formula, system, theory, remark, result
amorphous HfO2 with 6.7 OH/nm², "reaction O-H* + Hf(NMe2)4 → O-Hf(NMe2)3* + HNMe2 (Hf(NMe2)4 = tetrakis(dimethylamido)hafnium) at a full inhibitor layer of pinacolborane (bound by HBpin + H* → BC6H12O2* + H2; 3.3 per nm²), less one molecule per cell,, 1.19 nm² cell, gas at 10 Pa", transition-state theory on optB88-vdW//r²SCAN+rVV10, "not checked against measurements; a surface atom is drawn up, over an unknown barrier; an unconfirmed saddle; one patch of a glass that a learned potential made; the separated products may be too high; with estimated vibrations", "log10(net TOF / s⁻¹) at 150 °C, without competing reactions -24.2; log10(net TOF / s⁻¹) at 250 °C, without competing reactions -20.6; log10(net TOF / s⁻¹) at 350 °C, without competing reactions -18.1"
"Si0.5Ge0.5(100)-(2×1), with one H on each dimer atom", "reaction Si-H* + Ru(dmbd)(CO)3 → Si-Ru(CO)3(dmbd·H)* (Ru(dmbd)(CO)3 = tricarbonyl(2,3-dimethylbutadiene)ruthenium), 1.22 nm² cell", r²SCAN+rVV10, not checked against measurements; one random arrangement of the alloy, energy change of reaction from isolated reactants to adsorbed products -0.35 eV
"TiN(111), with a full layer of O in the places of the next N, and H on one O in three, carrying the product of O-H* + MoCp2H2 → O-MoH(C5H5)2* + H2", "reaction MoH(C5H5)2* + H2 → MoH2(C5H5)2* + H* (with that H on an atom that held the fragment), 0.93 nm² cell", rev-vdW-DF2//r²SCAN+rVV10, "not checked against measurements; a product has no bond to the surface, and might desorb; other bonds change too; the precursor's own reaction is doubtful; the reference surface relaxed to a lower form", "reaction energy with the products still adsorbed and the surface annealed, referenced to the separated reactants -1.65 eV"
amorphous SiO2 with 4.1 OH per nm², "reaction O-H* + HfCl4 → O-HfCl3* + HCl at a full inhibitor layer of (dimethylamino)dimethyl(octyl)silane (bound by SiMe2(nOct)(NMe2) + H* → SiC10H23* + C2H7N; 2.8 per nm²), less one molecule per cell,, 1.45 nm² cell, gas at 10 Pa", transition-state theory on HSE06-D3(BJ)//r²SCAN+rVV10, not checked against measurements; an unconfirmed saddle; one patch of a glass that a learned potential made; the reference layer relaxed to a lower form; the slab has a lower form; with estimated vibrations, Arrhenius activation energy of the surface reaction starting from the adsorbed state at 250 °C 0.92 eV; log10 of the forward rate constant from the adsorbed state (s⁻¹) at 250 °C 4.3; log10 of the backward rate constant (s⁻¹) at 250 °C 12.3; log10 of the reaction probability per surface collision at 250 °C -2.9
clean Ru(0001) surface, "bis(cyclopentadienyl)dimethylhafnium adsorbed on a full inhibitor layer of (dimethylamino)trimethylsilane (bound by SiMe3(NMe2) → SiC5H14N* + ½ H2; 1.9 per nm²), less one molecule per cell,, 1.57 nm² cell", optB88-vdW//r²SCAN+rVV10, "not checked against measurements; the inhibitors move aside, over an unknown barrier", molecular ΔE_ads (negative for binding) -1.02 eV
clean Cu(111) surface, "reaction [C8H17S]* + RuO4 → [C8H17S]ORuO3* at a full inhibitor layer of 1-octanethiol (bound by OctSH → C8H17S* + ½ H2; 6.1 per nm²), 1.48 nm² cell", optB88-vdW//r²SCAN+rVV10, "not checked against measurements; from a constrained structure, not a true saddle; the top may be a constrained point on the way into the layer", transition-state energy relative to the separated reactants 1.61 eV
"Si(100)-(2×1), with one H on each dimer atom, carrying the product of Mo(cht)(CO)3 → Mo(cht)(CO)2* + CO", "reaction Mo(cht)(CO)2* + H2 → MoH(CO)2(cht·H)* (and then MoC9H10O2 leaves to the gas), 1.18 nm² cell, gas at 10 Pa", transition-state theory on optB88-vdW//r²SCAN+rVV10, not checked against measurements; with estimated vibrations, Arrhenius activation energy of the surface reaction starting from the adsorbed state at 250 °C 1.09 eV; log10 of the forward rate constant from the adsorbed state (s⁻¹) at 250 °C 0.5; log10 of the backward rate constant (s⁻¹) at 250 °C 9.7; base-10 logarithm of the product desorption rate constant in s⁻¹ at 250 °C 12.7; log10 of the reaction probability per surface collision at 250 °C -11.8
bare TiSi2(001) in the C54 phase, "reaction Hf(MeCp)2Me(OMe) → C14H19HfO* + H* (by C-H scission; Hf(MeCp)2Me(OMe) = methoxo(methyl)bis(methylcyclopentadienyl)hafnium), 1.57 nm² cell", rev-vdW-DF2//r²SCAN+rVV10, r2SCAN+rVV10 missed its lab check on barriers; the saddle may be that of another motion; the slab has a lower form, transition-state energy relative to the separated reactants -1.48 eV; largest step barrier relative to a minimum on the path 0.70 eV